DFT results

| crystal | symmetry | case | method | remark | result |
|---|---|---|---|---|---|
| BaCuSi | P213 | - | GGA-PBEsol | - | volume per atom 23.2 Å³/atom |
| monoclinic MgCa3C6 | Pm, #6 | - | GGA-PBEsol | doubtful: the cell and its end members may not have kept one structure | ΔH_mix relative to Mg2C3 (Pnnm) and Ca2C3 (Pnnm) 12.53 meV/atom |
| tetragonal PdNa2H4 | I4/mmm, #139 | point defect Fe_Pd, 1 in 4 | r2SCANh | - | theoretical maximum gap around the Fermi energy 1.750 eV; theoretical energy of the lowest unoccupied state relative to the highest occupied state 1.750 eV; net spin magnetization integrated over the cell 2 μB; highest spin magnetic moment among all atomic sites 2.114 μB |
| stannite HgCu2GeS4 | I-42m, #121 | point defect Te_S, 1 in 16 | PET-MAD-S 1.6+D3(BJ) (machine-learned potential) | - | substitution energy 0.97 eV |
| monoclinic N5S5Cl | C2/c, #15 | point defect P_N (site 1 of 3), 1 in 20 | SevenNet-l3i5+D3(BJ) (machine-learned potential) | - | substitution energy -0.21 eV |
| orthorhombic NiMnGe (001) surface | Pnma, #62 | 10.5 Å film | HSE | doubtful: it includes the strain energy of another functional's geometry | surface energy γ 1.54 J/m2 |
| trigonal Mo5WN3 | P3m1, #156 | point defect V_N[0] (site 1 of 3), 36-atom cell | r²SCAN | - | mean outward relaxation of the nearest neighbours around the defect -0.086 Å; maximum atomic displacement in the host lattice 0.092 Å |
| rhombohedral Zn5Cd2Te7 | R3m, #160 | point defect Tl_Cd (site 1 of 2), 1 in 6 | r2SCAN+rVV10 | doubtful | net spin magnetization integrated over the cell 0.334 μB; highest spin magnetic moment among all atomic sites 0.059 μB |